First-principles data

PBE0-D3(BJ) on r²SCAN+rVV10 geometries predicts that one CH4 molecule in amorphous phase of GeSe2 (remark: not checked against measurements; a learned potential made the glass; in some cells counted from a lower form of the glass) has an E(host + gas) − E(host) − E(free gas) at the most stable site (median of 5 cells) of -0.30 eV. r²SCAN on r²SCAN+rVV10 geometries gives one Ar atom in amorphous phase of HfAl2O5 (remark: not checked against measurements; a learned potential made the glass; in some cells counted from a lower form of the glass) an E(host + gas) − E(host) − E(free gas) at the most stable site (median of 5 cells) of 1.76 eV. r²SCAN on r²SCAN+rVV10 geometries predicts that one NH3 molecule in amorphous phase of GeS2 (remark: not checked against measurements; a learned potential made the glass) has an E(host + gas) − E(host) − E(free gas) at the most stable site (median of 5 cells) of -1.04 eV. PBE0-D3(BJ) on r²SCAN+rVV10 geometries predicts that one H2O molecule in Si30B8O72 model of borosilicate glass with four B for every 15 Si (remark: not checked against measurements; the glass is a bond-switching model) has an E(host + gas) − E(host) − E(free gas) at the most stable site (median of 5 cells) of -0.50 eV.